Sr2TiMnO6 (space group Fm-3m), +2.4% biaxial strain in the (001) plane, other dimensions held by DFT-LDA → net spin moment 0.3 μB per atom
EuZrS3 (space group Pnma) by PBE+U → net spin moment 1.4 μB per atom
hexagonal elpasolite Cs2NaCrF6 by PBE+U → net spin moment 0.3 μB per atom
MnPtNi6 (space group Fm-3m), -0.75% axial strain in the [001] direction by DFT (PBEsol) → net spin moment 0.9 μB per atom
ordered TiCl1.5I1.5 (space group Pm), +2.25% axial strain in the [010] direction by HSEsol → net spin moment 0.0 μB per atom
V3PdHg8 (space group P4/mmm) by DFT (PBE) → net spin moment 0.8 μB per atom
HfWTiO6 (space group Imm2) by PBE+U (remark: doubtful: the run may have ended in a false, metastable or unconverged electronic or spin state) → net spin moment 0.0 μB per atom
ZrTi2VS8 (space group P2/m) by DFT (PBEsol) → net spin moment 0.1 μB per atom
Co4NiIrCu2 (space group P2/m) by r2SCAN meta-GGA → net spin moment 1.1 μB per atom
NaCoZr2Cl11 (space group C2/m) by SCAN → net spin moment 0.2 μB per atom
MnGa4 (space group Im-3m) by DFT (PBEsol) → net spin moment 0.0 μB per atom
NiAgPt2 (space group P4/mmm), on the lattice of NiAgCu2 by DFT (PBE) → net spin moment 0.2 μB per atom